Q: What does r²SCAN with HSE06 band edges give for Nb_Ga in luzonite Ga3AlAs4 in #215 (an ordered alloy) (remark: less sure for a partly filled d or f shell; a charge may not be stable)?
A: The (+2/+1) double donor level above the valence band is 0.03 eV and the (+2/+1) double donor level below the conduction band is 1.65 eV.

Q: What does HSE06 on r²SCAN+rVV10 geometries give for tetragonal (P42/nmc) HfO2 with Lu on 6.25% of the cation sites and compensating vacancies on 1.56% of the O sites (clamped to the polar phase's (111) plane at +2% biaxial strain, in its own lowest orientation, one quasi-random Hf30Lu2O63 cell) (remark: not checked against measurements; the tetragonal cell is distorted, and is tetragonal only on average)?
A: The offset of the highest occupied level from that of the polar Pca2_1 film, aligned at the anions is -0.05 eV and the conduction-band-minimum shift from the polar Pca21 film's value, anion-aligned is 0.81 eV.

Task: estimate the harmonic transition-state theory on RPBE//rev-vdW-DF2 result for the reaction Al(acac)I* → AlI* + acac* on Al/Cu-terminated η2-CuAl(001) (axes b < c < a) (acac: acetylacetonate).
Answer: log₁₀ of the forward rate constant kf (s⁻¹) at 200 °C 2.8, log₁₀ of the forward rate constant kf (s⁻¹) at 300 °C 5.0, log₁₀ of the forward rate constant kf (s⁻¹) at 400 °C 6.5 and common logarithm of the rate constant of the back reaction in s⁻¹ per site, at 300 °C and unit coverages 8.0

Q: What does r²SCAN give for C on Si's site next to a vacancy of O in α-quartz SiO2 in P3221 (net spin 0 μB at charge +2 and 1 μB at charge +1, in a metastable form at charge +1) (remark: one charge is never the lowest (negative U); an unsure charge correction; other motions may carry the capture; such barriers missed their lab check, and real ones can be far lower)?
A: The electron capture barrier from Marcus theory (initial charge state +2) is 0.08 eV.

Task: estimate the r²SCAN with half a core hole result for an O atom (neighbours In at 2.03 Å (which has 5 O), In at 2.13 Å (5 O), In at 2.20 Å (6 O); 2.76 Å from the defect) at an O vacancy (charge +2; the missing O was bonded to 1 In and 1 Ga; nearest metals In at 2.3 Å, Zn at 2.9 Å, Ga at 3.1 Å, In at 3.2 Å and In at 3.3 Å) in amorphous InGaZnO4 (cooled at 3 K/ps) (remark: such values missed their lab check; a learned potential made the glass; includes a lasting rearrangement of the glass).
Answer: E_onset(with defect) − E_onset(without defect) for the same atom's O K-edge absorption -1.26 eV and shift in the center of gravity of the O K-edge absorption relative to the same atom without the defect -0.23 eV

Task: estimate the ωB97X-D3(BJ) result for the gas-phase ligand exchange Mo(CH2CHCH2)Cp(CO)2 + SiCl4 → MoCpCl(CO)2 + SiCl3CH2CHCH2.
Answer: ΔS_rxn at 298 K and 1 bar 56.4 J/(mol K) and change in zero-point energy on reaction -5.2 kJ mol⁻¹

Task: estimate the r²SCAN result for a V_O carrying 2 extra H atoms near the amorphous SiO2/orthorhombic HfO2(100) interface (0.3 Å into the orthorhombic HfO2 from interface 1) (remark: one site in one model; not checked against measurements).
Answer: binding energy against dissociation into 2 free H atoms (positive = bound), with charge 0 conserved 5.10 eV and binding energy (positive if bound) relative to 2 free H atoms (Fermi level at the CBM of orthorhombic HfO2) 3.86 eV

Q: What does r²SCAN+rVV10 on rescaled r²SCAN geometries give for Cl trapped at a vacancy of Nb in NbB2 in P6/mmm (Cl next to 10 B and 2 Nb) (remark: not checked against measurements; the real crystal is probably full of vacancies, unlike this ideal one; the small cell strains the interstitial, raising its energy)?
A: The interstitial Cl–vacancy binding energy without zero-point correction (positive = attractive) is 5.18 eV and the Cl–vacancy binding energy (relative to interstitial Cl, positive for attraction, with r2SCAN ZPE correction) is 5.21 eV.

Q: What does r²SCAN give for InAs in #216 (under a constant hydrostatic pressure of 8 GPa, in tension along [111], other stresses relaxed, stress and strain counted from the hydrostatic state) (remark: not checked against measurements)?
A: The theoretical tensile strength, taken at the first true-stress peak is 19.3 GPa and the engineering strain at the peak of the tensile stress–strain curve is 25 %.

Task: estimate the binary-encounter-Bethe (BEB) theory on G0W0 levels//ωB97X-D3(BJ) result for gaseous SeMe2 (name: dimethylselenium) (remark: not checked against measurements).
Answer: electron energy at the ionization cross section maximum 64 eV

Task: estimate the r²SCAN+rVV10 result for a surface N atom (bonded to 3 Al, and to Si of the adsorbate; 0.2 Å above the adsorbate-free surface's top heavy atom) beside the adsorbed product of the step Si2Cl6 → SiCl3* + SiCl3* (SiCl3 = trichlorosilyl) on bare AlN(10-10) (coverage 1.08 per nm²) (remark: the product may have lower forms).
Answer: minimum bond distance r_min(N–Al) 2.00 Å, length of the longest nitrogen–aluminum bond 2.03 Å and N–Si bond length to the adsorbate 1.69 Å

Task: estimate the PBEsol ΔSCF on r²SCAN+rVV10 geometries result for a C atom (in C2H6In; bonded to 3 H and In; one of 2 alike) of reacted InMe3 (split into C2H7InO (with OH from the slab, with no bond to the surface) and CH3 (on Si)) on (111)-oriented silicon with its outermost atoms capped 1:1 by OH (coverage 0.87 per nm²) (remark: its lab check passed, but had no case like this; an idealized termination; other products may be lower).
Answer: binding energy Eb of the carbon 1s level with respect to the vacuum level of the surface without adsorbates (calibrated to one measured line) 289.06 eV